{"formula": "silicon (100)-(2×1) surface whose dimers each carry one NH2 and one H, with NH2 always on the same side of the row", "case": "etch step (*Si)2(*SiH)Si(NH2) + H2O(g) → (*Si)2Si(NH2)(OH) + *SiH2 (H2O breaking the Si-Si dimer bond), 1.18 nm² cell", "xc": "r2SCAN+rVV10", "change in supercell dipole along the outward surface normal, from the pre-reaction surface to the post-reaction surface free of gaseous products [e Å]": 0.06}
{"formula": "amorphous SiO2 with a surface F coverage of 4.1 nm⁻²", "case": "etch step (*O)SiF3 + ClF3(g) → *OClF2 + SiF4(g) (ClF3 breaking the last Si-O back bond; once the site has reacted with 2 HF), at the Si that starts bonded to F at 1.56, F at 1.57, F at 1.57 and O at 1.60 Å, whose 1.60 Å bond breaks, 1.45 nm² cell", "xc": "r2SCAN+rVV10", "remark": "one patch of a glass that a learned potential made; one site of one small amorphous model; the surface is metastable, as it has a lower form", "dipole change Δμ per cell along the outward surface normal (TS minus starting surface) [e Å]": 0.28, "change in supercell dipole along the outward surface normal, from the pre-reaction surface to the post-reaction surface free of gaseous products [e Å]": 0.06}
{"formula": "dimerized Ge(100)-(2×1) with one terminal Ge-H bond per dimer atom", "case": "etch step (*Ge)2(*GeH)Ge(CH3) + H2O(g) → (*Ge)2Ge(CH3)(OH) + *GeH2 (H2O breaking the Ge-Ge dimer bond), 1.28 nm² cell", "xc": "r2SCAN+rVV10", "dipole change Δμ per cell along the outward surface normal (TS minus starting surface) [e Å]": 0.01, "Hirshfeld (stockholder) charge of the reacting oxygen atom in the activated complex [e]": -0.19, "Hirshfeld (stockholder) charge of the reacting hydrogen atom in the activated complex [e]": 0.09, "dipole change Δμ per cell along the outward surface normal (adsorbed-product state minus starting surface) [e Å]": 0.08}
{"formula": "hydrogen-passivated Si0.5Ge0.5(100)-2×1 surface with a single H bonded to every dimer atom", "case": "etch step (*Ge)(*GeH)(*Si)SiH + F2(g) → (*Ge)(*GeH)SiHF + *SiF (F2 breaking the Si-Si back bond), at the Si that starts bonded to H at 1.49, Si at 2.36, Ge at 2.40 and Ge at 2.45 Å, whose 2.36 Å bond breaks, 1.22 nm² cell", "xc": "r2SCAN+rVV10", "remark": "one random arrangement of the alloy", "change in supercell dipole along the outward surface normal, from the pre-reaction surface to the post-reaction surface free of gaseous products [e Å]": -0.17}